According to HSE06, LaPtPdAl₂(100) (P4/nmm) (4.4 Å film) (remark: doubtful: it includes the strain energy of another functional's geometry) has an E_surf of 1.26 J/m².

According to MACE-MPA-0 (machine-learned potential), the neutral point defect Heᵢ in ordered Mg₀.₅Zn₀.₅S (P4̄m2) (under +1.5% of biaxial strain in the (001) plane, 32-atom cell, from the pure elements) has a formation enthalpy of 0.32 eV.

At the PBEsol level, Cr₅Co(100) (Cmmm) (7.9 Å film) (remark: doubtful) shows a calculated band gap of 0.00 eV.

According to HSE06, the point defect Se_Cd in stannite Cu₂CdSnTe₄ (1 in 4) has a substitutional energy of 2.43 eV.

According to r2SCAN+rVV10, the point defect Hg_Ga (5-fold site) in Ba₂Zn₄Ga₃Ge (C222) (1 in 9) has a density of states within about 0.4 eV of the Fermi energy of 0.416 states/eV per atom.

At the r2SCAN level, the (10-10) surface of ZrRh3Zn2 (P-3m1) (3.8 Å film) (remark: doubtful) shows a density of states within about 0.2 eV of the Fermi energy of 0.730 states/eV per atom.

At the PBEsol level, PtTe5 (Cmmm) shows a V/N of 28.9 Å³/atom.

According to r2SCAN, a nanosheet of CoTeBr (C2/m) (2 layers) has an electron affinity of 4.42 eV.

According to vdW-DF3-opt1, Hf₅Fe₄Zn(101) (P4/mmm) (12.2 Å film) has a work function Φ of 4.22 eV.

According to SevenNet-l3i5 (machine-learned potential), KRhTe₂(112̄0) (R3m) (4.1 Å film) has an E_surf of 0.31 J/m².

According to PBEsol, Ga3Al2PAs4 (Cm) has a lowest optical phonon frequency at Γ (imaginary shown as negative) of 67.59 cm-1.

At the r2SCAN level, the neutral point defect V_Au (site 6 of 7) in Au₁₃Cu₃ (Amm2) (32-atom cell) shows an avg. 1NN radial relaxation around the defect (+ outward, − inward) of -0.059 Å and a max. displacement of host atoms of 0.149 Å.